Simulation summary

Within rVV10, CdI2-type ZrTe2 (+3% uniaxial strain along [11-20]) is found to have a density of states within about 0.2 eV of the Fermi level of 0.299 states/eV per atom, a mean Fermi velocity of 3.915 10⁵ m/s, an energy relative to the unstrained cell of 5.039 meV/atom and a uniaxial stress, positive in tension of 1.738 GPa. Within DFT (r2SCAN), HfTiMoPd (F-43m) (on the lattice of HfTiMoCu) is found to have a density of states within about 0.2 eV of the Fermi level of 0.394 states/eV per atom, a mean Fermi velocity of 4.081 10⁵ m/s, a Drude plasma energy (mean over directions) of 3.458 eV and a resistivity times mean free path, ρλ (mean over directions) of 18.58 10⁻¹⁶ Ω m². InGa2B2Bi5 (R3m) (on the lattice of InGa2B2Sb5) was studied in WC, where its density of states within about 0.2 eV of the Fermi level equals 0.171 states/eV per atom. Within r²SCAN+rVV10, rhombohedral Rh2CoAl4 (R-3m) is found to have a density of states within about 0.2 eV of the Fermi level of 0.537 states/eV per atom. CaTi2Ir3 (P4/mmm) was studied in MS1, where its density of states within about 0.2 eV of the Fermi level equals 0.492 states/eV per atom. cubic Zn2Si (Fm-3m) (-2% biaxial strain in the (001) plane) was studied in DFT (PBEsol), where its density of states within about 0.2 eV of the Fermi level equals 0.219 states/eV per atom, its mean Fermi velocity equals 9.829 10⁵ m/s, its energy relative to the unstrained cell equals 4.541 meV/atom and its mean in-plane stress, positive in tension equals -1.919 GPa. FeCu2Al4 (I4/mmm) was studied in HSE03, where its density of states within about 0.2 eV of the Fermi level equals 0.387 states/eV per atom. Ir2ZnAl (P4/mmm) was studied in rev-vdW-DF2, where its density of states within about 0.2 eV of the Fermi level equals 0.223 states/eV per atom. eta-AuSn4 (Ccce) (-0.8% uniaxial strain along [001]) was studied in DFT (PBEsol), where its density of states within about 0.2 eV of the Fermi level equals 0.440 states/eV per atom, its energy relative to the unstrained cell equals 0.368 meV/atom and its uniaxial stress, positive in tension equals -0.506 GPa. Experimentally, unstrained V2O3 (R-3c) has an ordered moment of 1.2 μB (for V). Within DFT-LDA, corundum-type V2O3 (R-3c) (-2.4% biaxial strain in the (10-10) plane) is found to have a density of states within about 0.2 eV of the Fermi level of 0.757 states/eV per atom, a spin polarisation near the Fermi level of 52.25 % and a largest spin moment on one atom of 1.286 μB. Within hybrid DFT (HSE06), monoclinic Ta4Ge3Sn (Pm) is found to have a density of states within about 0.2 eV of the Fermi level of 0.415 states/eV per atom. Within OFR2, L12 Pt3Pb (Pm-3m) is found to have a density of states within about 0.2 eV of the Fermi level of 0.290 states/eV per atom and a mean Fermi velocity of 2.971 10⁵ m/s. orthorhombic CaZnGa2Si (Imm2) was studied in AM05, where its density of states within about 0.2 eV of the Fermi level equals 0.218 states/eV per atom. Within MGGAC, monoclinic Al2C3 (C2/m) (on the lattice of Mg2C3) is found to have a density of states within about 0.2 eV of the Fermi level of 0.255 states/eV per atom. orthorhombic Ti3MoIr2 (Cmmm) (+1% biaxial strain in the (001) plane, other dimensions held) was studied in r²SCAN+SOC, where its density of states within about 0.2 eV of the Fermi level equals 0.359 states/eV per atom, its energy relative to the unstrained cell equals 4.775 meV/atom and its mean in-plane stress, positive in tension equals 5.076 GPa. Li3Te (Pm-3m) (on the lattice of Ag3Te) was studied in DFT (PBEsol), where its density of states within about 0.2 eV of the Fermi level equals 0.184 states/eV per atom, its Drude plasma energy (mean over directions) equals 3.696 eV and its resistivity times mean free path, ρλ (mean over directions) equals 26.60 10⁻¹⁶ Ω m². Within N12, cubic NbO (Pm-3m) (+1% uniaxial strain along [111], other dimensions held) is found to have a density of states within about 0.2 eV of the Fermi level of 0.383 states/eV per atom, an energy relative to the unstrained cell of 1.282 meV/atom and a uniaxial stress, positive in tension of 4.095 GPa. tetragonal Pd5Pt (P4/mmm) (on the lattice of Pd5Ni) was studied in hybrid DFT (HSE06), where its density of states within about 0.2 eV of the Fermi level equals 1.293 states/eV per atom. tetragonal MgZr2Al (I4/mmm) was studied in rev-vdW-DF2, where its density of states within about 0.2 eV of the Fermi level equals 0.929 states/eV per atom and its mean Fermi velocity equals 3.698 10⁵ m/s. Within DFT (PBEsol), tetragonal Mo5Ru (P4/mmm) (on the lattice of Ta5Ru) is found to have a density of states within about 0.2 eV of the Fermi level of 1.100 states/eV per atom, a Drude plasma energy (mean over directions) of 4.493 eV, a Drude plasma energy (in the basal plane) of 4.728 eV, a Drude plasma energy (along c) of 3.981 eV, a resistivity times mean free path, ρλ (mean over directions) of 9.449 10⁻¹⁶ Ω m² and a resistivity times mean free path, ρλ (in the basal plane) of 8.138 10⁻¹⁶ Ω m². Within DFT (r2SCAN), AgNiIn2Bi2 (F222) is found to have a density of states within about 0.2 eV of the Fermi level of 0.451 states/eV per atom. cubic Sc4PSe3 (Pm-3m) (-1% biaxial strain in the (111) plane) was studied in WC (remark: doubtful), where its density of states within about 0.2 eV of the Fermi level equals 0.462 states/eV per atom. cubic Y2ZnAl (Fm-3m) was studied in DFT-LDA, where its density of states within about 0.2 eV of the Fermi level equals 0.657 states/eV per atom and its mean Fermi velocity equals 3.531 10⁵ m/s. Within vdW-DF2, Sr2Au3Sn (R-3m) is found to have a density of states within about 0.2 eV of the Fermi level of 0.456 states/eV per atom. tetragonal VGeP (P4/nmm) (on the lattice of TaGeP) was studied in WC, where its density of states within about 0.2 eV of the Fermi level equals 0.384 states/eV per atom. Within DFT-LDA, hexagonal CoSi2Al6 (P-62m) is found to have a density of states within about 0.2 eV of the Fermi level of 0.218 states/eV per atom. Within hybrid DFT (HSE06), cubic IrPdCuAl (F-43m) (+0.5% uniaxial strain along [110]) is found to have a density of states within about 0.2 eV of the Fermi level of 0.271 states/eV per atom, a mean Fermi velocity of 7.383 10⁵ m/s, an energy relative to the unstrained cell of 0.251 meV/atom and a uniaxial stress, positive in tension of 1.156 GPa. Within DFT (r2SCAN), Au2Pt (Immm) (on the lattice of Rh2Pt) is found to have a density of states within about 0.2 eV of the Fermi level of 0.317 states/eV per atom, a mean Fermi velocity of 9.758 10⁵ m/s, a Drude plasma energy (mean over directions) of 7.891 eV and a resistivity times mean free path, ρλ (mean over directions) of 8.509 10⁻¹⁶ Ω m². Within optB88-vdW, tetragonal Ca2CoPtN (P4/mmm) is found to have a density of states within about 0.2 eV of the Fermi level of 0.500 states/eV per atom. tetragonal MoGaAs (P4/nmm) was studied in HSE12s, where its density of states within about 0.2 eV of the Fermi level equals 0.060 states/eV per atom. Mg2AuRh (Fm-3m) (on the lattice of Mg2AuAg) was studied in DFT (PBEsol), where its density of states within about 0.2 eV of the Fermi level equals 0.521 states/eV per atom, its mean Fermi velocity equals 5.964 10⁵ m/s, its Drude plasma energy (mean over directions) equals 6.281 eV and its resistivity times mean free path, ρλ (mean over directions) equals 8.950 10⁻¹⁶ Ω m². tetragonal Au4Si (I-42m) (-1.5% uniaxial strain along [110]) was studied in r²SCAN+D3(BJ), where its density of states within about 0.2 eV of the Fermi level equals 0.109 states/eV per atom, its energy relative to the unstrained cell equals 0.260 meV/atom and its uniaxial stress, positive in tension equals -0.513 GPa.